DFT results

- rhombohedral GaPuF6 (space group R-3m, rhombohedral): HSE06 calculated electronic band gap 3.7 eV
- orthorhombic Ge2ON2 (space group Imm2, orthorhombic): r²SCAN calculated electronic band gap 3.2 eV
- NaLiU2S5 (space group I4/m): HSE06 calculated electronic band gap 1.8 eV
- tetragonal SrFeIrAs2 (space group I-4m2, tetragonal): r²SCAN calculated electronic band gap 0.0 eV
- monoclinic C14H10N4S2 (space group P21/c, monoclinic): HSE06 calculated electronic band gap 2.9 eV
- monoclinic CrZrSe4 (space group P2/m, monoclinic): HSE06 calculated electronic band gap 0.0 eV
- cubic Ba2SmReO6 (space group Fm-3m, cubic): HSE06 (remark: 4f levels left out) calculated electronic band gap 0.7 eV
- monoclinic Cs3RbNp2Te6 (space group C2/m, monoclinic): HSE06 calculated electronic band gap 1.0 eV
- rhombohedral Na3GaNp3S8 (space group R-3m, rhombohedral): r²SCAN calculated electronic band gap 0.0 eV
- Rb2TiCl4 (space group I4/mmm): HSE06 calculated electronic band gap 2.6 eV
- monoclinic CaBi4S7 (space group Cm, monoclinic): GW (G0W0@r²SCAN) calculated electronic band gap 1.7 eV
- orthorhombic Ag4Au3Zn (space group Immm, orthorhombic): r²SCAN calculated electronic band gap 0.0 eV